Simulation summary

CH₂CNHCH₂/Rh(111)
functional: rev-vdW-DF2
shortest adsorbate-to-substrate C–Rh bond distance: 1.99 Å
shortest adsorbate-to-substrate N–Rh bond distance: 2.15 Å
longest C-H bond length in the adsorbate: 1.10 Å
C-C bond length of the adsorbed species: 1.43 Å
longest C-N bond length in the adsorbate: 1.47 Å
N–H bond length in the adsorbate: 1.03 Å